Simulation summary

According to r2SCAN, the Ba$_{2}$Th$_{3}$Sn$_{3}$C (11-21) surface (space group P6$_{3}$/mcm) has a surface energy σ of 0.78 J/m².
At the r2SCAN level, the Co$_{2}$OsGe$_{4}$Te$_{2}$ (311) surface (space group P2$_{1}$/c) (without spin polarization) shows a surface energy σ of 1.02 J/m².
At the r2SCAN level, the (001) surface of Bi12AuTa3O28 (space group P1) shows a surface energy σ of 0.58 J/m².
At the r2SCAN+rVV10 level, the InPa$_{2}$O$_{6}$ (0001) surface (space group P-3m1) shows a surface energy σ of 0.20 J/m².
At the r2SCAN level, the Ni$_{3}$CoTe$_{8}$ (001) surface (space group Pmma) (without spin polarization) shows a surface energy σ of 0.38 J/m².
At the r2SCAN level, the Ti$_{16}$NbRu$_{15}$ (110) surface (space group Fm-3m) shows a surface energy σ of 2.75 J/m².
According to r2SCAN+D4, the BPO$_{4}$NH$_{3}$ (10-12) surface (space group P3) has a surface energy σ of 0.83 J/m².
At the r2SCAN+rVV10 level, the (100) surface of Y2MgTe4 (space group Pnma) shows a surface energy σ of 0.57 J/m².
According to r2SCAN, the WNiP$_{8}$ (10-10) surface (space group P-31c) (without spin polarization) has a surface energy σ of 1.19 J/m².
At the r2SCAN+rVV10 level, the (131) surface of Na5WSbSe8 (space group Fdd2) (remark: perhaps lowered by a distortion) shows a surface energy σ of 0.31 J/m².
At the r2SCAN level, the (131) surface of Co2AlB2 (space group Cmmm) shows a surface energy σ of 1.87 J/m².
At the r2SCAN level, the ordered Mg$_{0.25}$Cd$_{0.5}$Zn$_{0.25}$Te (001) surface (space group I-4) shows a surface energy σ of 0.45 J/m².
At the r2SCAN level, the Hf$_{2}$Ta$_{4}$Rh$_{5}$Ir$_{2}$Sb$_{7}$ (001) surface (space group C2) shows a surface energy σ of 1.66 J/m².
At the r2SCAN level, the (100) surface of Ta3NbNi2 (space group Fd-3m) (no spin) shows a surface energy σ of 2.49 J/m².
At the r2SCAN+rVV10 level, the (010) surface of Cd30SnSe21S11 (space group Cm) (remark: perhaps lowered by a distortion) shows a surface energy σ of 0.71 J/m².
At the r2SCAN level, the ordered Mg$_{0.25}$Zn$_{0.75}$O (110) surface (space group Pmn2$_{1}$) shows a surface energy σ of 1.19 J/m².
According to r2SCAN, the anatase hafnium(IV) oxide (102) surface (space group I4$_{1}$/amd) has a surface energy σ of 1.36 J/m².
According to r2SCAN, the Tm$_{3}$BO$_{6}$ (111) surface (space group Cmc2$_{1}$) has a surface energy σ of 1.21 J/m².
At the r2SCAN+rVV10 level, the CsYO$_{2}$ (10-11) surface (space group R-3m) shows a surface energy σ of 0.70 J/m².
At the r2SCAN level, the ZnBeTe$_{2}$ (100) surface (space group P-4m2) shows a surface energy σ of 0.36 J/m².
At the r2SCAN+rVV10 level, the K$_{3}$SbSe$_{3}$ (301) surface (space group P2$_{1}$3) shows a surface energy σ of 0.35 J/m².
According to r2SCAN, the double perovskite Sr$_{2}$InSbO$_{6}$ (11-2) surface has a surface energy σ of 1.37 J/m².
At the r2SCAN+rVV10 level, the (11-1) facet of Ag2HgSnSeS3 (space group Cm) shows a surface energy σ of 0.44 J/m².
According to r2SCAN, the Zr$_{11}$Ge$_{5}$O$_{32}$ (110) surface (space group P-4) has a surface energy σ of 1.55 J/m².
At the r2SCAN level, the (100) surface of ZrRhGe (space group Pnma) shows a surface energy σ of 2.17 J/m².
According to r2SCAN, the TiV$_{2}$Mn$_{2}$ (001) surface (space group I4/mmm) has a surface energy σ of 1.98 J/m².
At the r2SCAN+rVV10 level, the (01-15) surface of Cs4Au3 (space group R-3m) shows a surface energy σ of 0.18 J/m².
At the r2SCAN level, the (0001) surface of Ca3LaN3 (space group P63/mmc) shows a surface energy σ of 0.97 J/m².
At the r2SCAN level, the PtZn$_{3}$ (211) surface (space group Pm-3m) shows a surface energy σ of 1.17 J/m².
According to r2SCAN+U+rVV10, the CaNi$_{4}$O$_{8}$ (01-12) surface (space group R-3m) has a surface energy σ of 1.09 J/m².
At the r2SCAN level, the monoclinic Cu$_{2}$SiS$_{3}$ (13-3) surface (remark: may be polar) shows a surface energy σ of 0.50 J/m².
At the r2SCAN level, the MgAu$_{2}$Ga (11-20) surface (space group P6$_{3}$/mmc) shows a surface energy σ of 1.00 J/m².